At the DFT (PBE) level, ordered AlAs0.5Sb0.5 (P3m1) (+2% strain along [0001], no Poisson relaxation) (remark: doubtful: the gap is so narrow that the bands may be inverted) shows an electron effective mass of 0.07 m_0. According to DFT (PBE), Ga5AlAs6 (Cm) ((001)-plane biaxial strain: +1%) (remark: doubtful: the gap is so narrow that the bands may be inverted) has an electron effective mass of 0.02 m_0. According to GFN1-xTB (tight binding), W3MoSe8 (Imm2) has an electron effective mass of 0.93 m_0. According to r2SCAN+D3(BJ)-ATM, B6N5P (Cm) ((010)-plane biaxial strain: -1%) has an electron effective mass of 0.43 m_0. At the DFT (PBEsol) level, LiCaCrF6 (P-31c) (+2.25% shear strain between [1-100] and [0001]) (remark: doubtful) shows an electron effective mass of 6.73 m_0. According to DFT (PBEsol), LiNa3O2 (R-3m) has an electron effective mass of 0.33 m_0. At the SCAN level, ordered Ge0.5Si0.5O2 (P321) ((0001)-plane biaxial strain: +2%) shows an electron effective mass of 0.57 m_0. At the r2SCAN meta-GGA level, Na2MgC2O6 (R-3) (at 7.5 GPa) shows an electron effective mass of 1.29 m_0. According to DFT (PBE), lanthanum lutetium oxide (LaLuO3) (P-3m1) has an electron effective mass of 1.61 m_0. At the DFT (PBEsol) level, CsAu3O2 (P-3m1) shows an electron effective mass of 1.42 m_0. At the GLLB-SC level, Ga2AlAs3 (Imm2) (under uniaxial strain of +0.8% in the [010] direction) shows an electron effective mass of 0.06 m_0. Experimentally, GaN (F-43m) has an electron mass of 0.15 m_e (zincblende). According to DFT (PBE), zinc-blende gallium mononitride (F-43m) has an electron effective mass of 0.15 m_0.